Simulation summary

crystal  system  functional  remark  MTCS at 100 eV [Å²]  MTCS at 300 eV [Å²]  MTCS at 1000 eV [Å²]  MTCS at 3000 eV [Å²]
Li + Hf system (two neutral atoms in free space)  lowest electronic state found, classical scattering by the repulsive part of the potential, by centre-of-mass energy  scalar-relativistic CCSD(T)  not checked against measurements  2.13  1.12  0.506  0.214
an isolated pair of neutral I and Re atoms  lowest electronic state found, classical scattering by the repulsive part of the potential, by centre-of-mass energy  scalar-relativistic ωB97M-V  not checked against measurements  5.87  3.80  2.16  1.22
an isolated pair of neutral H and Pd atoms  lowest electronic state found, classical scattering by the repulsive part of the potential, by centre-of-mass energy  scalar-relativistic r2SCAN  not checked against measurements  1.02  0.509  0.184  0.0588
Cr + Xe system (two neutral atoms in free space)  lowest electronic state found, classical scattering by the repulsive part of the potential, by centre-of-mass energy  scalar-relativistic PBE0  not checked against measurements  4.77  2.90  1.50  0.782